Calculations on Mg2BeCd3Se6 (P3m1) with TASK yield a hole effective mass (harmonic mean over directions) of 0.515 m_e.
Calculations on Hf3Mn2Pd (P4/mmm) ((110) plane strained biaxially by -2%) with r²SCAN yield a volume of 15.9 A^3/atom.
Calculations on AlCrRh4Ga2 (P4/mmm) (P = 9 GPa) with MACE-MPA-0 (machine-learned potential) yield a volume of 13.3 A^3/atom.
Calculations on Co4PtCu (P-6) with PBEsol+DMFT yield a max. long-lived d moment (PM state) of 1.050 μ_B, a max. instantaneous d moment of 1.691 μ_B and a mass enhancement factor of 2.714.
Calculations on Hf4Zr4CN (C2/m) with GGA-PBEsol yield a cell parameter a of 21.44 Å, a lattice parameter b of 3.194 Å, a unit-cell parameter c of 5.520 Å, a density ρ of 10.04 g/cm³, an avg. NN distance rNN of 2.602 Å and a lattice angle β of the conventional cell of 104.9 °.
With r²SCAN, we obtain for V2Bi5O12 (C2/m) (spins ferromagnetic) a cell parameter a of 12.59 Å, a lattice parameter b of 5.928 Å, a unit-cell parameter c of 7.483 Å, a density ρ of 8.324 g/cm³, an avg. NN distance rNN of 2.103 Å and a lattice angle β of the conventional cell of 107.0 °.
With MACE-MPA-0 (machine-learned potential), we obtain for MnRh2TeO8 (P2/m) (remark: doubtful) a lowest zone-centre optic mode frequency (negative when imaginary) of 82.58 cm-1.
With GGA-PBEsol, we obtain for Ca4HfPtO8 (P2/m) a volume of 12.7 A^3/atom.